DFT results

## ZrO2 (001) (P4_2/nmc)/Au2O3 (110) (Fdd2) junction
r2SCAN+rVV10 with HSE06 band edges results
valence offset (film less substrate): -1.28 eV
conduction offset (film less substrate): 1.92 eV

## GaP (100) (F-43m)/BaSe3 (001) (P-42_1m) junction
r2SCAN+rVV10 with HSE06 band edges results
valence offset (film less substrate): 0.48 eV
conduction offset (film less substrate): 0.83 eV

## SrZrO3 (110) (Pm-3m)/Na2Te (110) (Fm-3m) junction
r2SCAN+rVV10 with HSE06 band edges results
valence offset (film less substrate): -1.41 eV
conduction offset (film less substrate): 0.72 eV

## BaNiO3 (11-20) (P6_3/mmc)/CsHgF3 (110) (Pm-3m) junction
r2SCAN+rVV10 with HSE06 band edges results
valence offset (film less substrate): 0.11 eV
conduction offset (film less substrate): 0.98 eV

## SrCN2 (01-12) (R-3m)/AlAs (110) (F-43m) junction
r2SCAN+rVV10 with HSE06 band edges results
valence offset (film less substrate): -2.45 eV
conduction offset (film less substrate): -0.03 eV

## MgAs4 (100) (P4_12_12)/Ba2TiO4 (10-1) (P2_1/c) junction
r2SCAN+rVV10 with HSE06 band edges results
valence offset (film less substrate): 2.59 eV
conduction offset (film less substrate): -1.77 eV

## F-43m InAs(110) on F-43m YNiSb(110)
r2SCAN+rVV10 with HSE06 band edges results
valence offset (film less substrate): -0.71 eV
conduction offset (film less substrate): -0.82 eV

## LaScO3 (001) (Pnma)/SrZrO3 (110) (Pm-3m) junction
r2SCAN+rVV10 with HSE06 band edges results
valence offset (film less substrate): 0.10 eV
conduction offset (film less substrate): 1.09 eV

## I-42d MgSiAs2(001) on F-43m AlAs(100), fit 2
r2SCAN+rVV10 with HSE06 band edges results
remark: not checked against measurements
valence offset (film less substrate): 0.27 eV
conduction offset (film less substrate): 0.04 eV

## R-3 ZnSnF6(11-20) on R3c LiTaO3(11-20)
r2SCAN+rVV10 with HSE06 band edges results
valence offset (film less substrate): -2.45 eV
conduction offset (film less substrate): -1.37 eV

## InGaP2 (112) (P-4m2) [zincblende (110)]/ZnGeAs2 (110) (I-42d) junction, lattice match 2
HSE06 results
remark: not checked against measurements
valence offset (film less substrate): -0.44 eV
conduction offset (film less substrate): 0.31 eV

## I-42d ZnSiAs2(110) on F-43m BeTe(110)
r2SCAN+rVV10 with dielectric-dependent hybrid r2SCAN band edges results
remark: not checked against measurements
valence offset (film less substrate): 0.28 eV
conduction offset (film less substrate): -0.67 eV

## ZnSiAs2 (100) (I-42d)/Si3Ge (110) (P-4m2) [diamond structure (100)] junction, lattice match 3
r2SCAN+rVV10 with HSE06 band edges results
remark: not checked against measurements
valence offset (film less substrate): 0.05 eV
conduction offset (film less substrate): 0.92 eV

## Fm-3m SrS(100) on Pnma ThSe2(100)
r2SCAN+rVV10 with HSE06 band edges results
valence offset (film less substrate): 0.73 eV
conduction offset (film less substrate): 3.10 eV

## Ag2SeO4 (001) (Fddd)/InSe (0001) (R3m) junction
r2SCAN+rVV10 with HSE06 band edges results
valence offset (film less substrate): -0.65 eV
conduction offset (film less substrate): 0.26 eV

## ScPO4 (110) (I4_1/amd)/BaMg2Bi2 (0001) (P-3m1) junction
r2SCAN+rVV10 with HSE06 band edges results
valence offset (film less substrate): -5.84 eV
conduction offset (film less substrate): 0.30 eV